First-principles data

In4Fe3CoO12 in P2_1/m, #11
functional: r²SCAN+U
atomic volume: 11.8 Å³ per atom

AlBSF4 in C2, #5, NM calculation
functional: r²SCAN+rVV10
atomic volume: 12.7 Å³ per atom

RuLaSiO5 in P2_1, #4
functional: DFT-r2SCAN
atomic volume: 11.9 Å³ per atom

NiBe4O5 in Pmn2_1, #31
functional: DFT-r2SCAN
atomic volume: 7.3 Å³ per atom